{"compound": "Ge20H46N2O2Zn2", "space_group": "P-1", "method": "HSE06+D3", "volume [Å³/atom]": 14.8}
{"compound": "C₈H₂₄Cl₂AuN₄O₈", "space_group": "P1̄, no. 2", "method": "r2SCAN+rVV10", "energy of formation [eV/atom]": -0.19}
{"compound": "C₆H₁₈SSi₂", "space_group": "C2/c, no. 15", "system": "6 GPa", "method": "rVV10", "remark": "doubtful", "hole mass (harmonic mean over directions) [m_e]": 2.970}
{"compound": "magnesium scandium aluminum telluride (MgScAlTe₄)", "space_group": "I4̄, no. 82", "system": "-0.5% axial strain in the [110] direction", "method": "GGA-PBEsol", "volume [Å³/atom]": 33.3}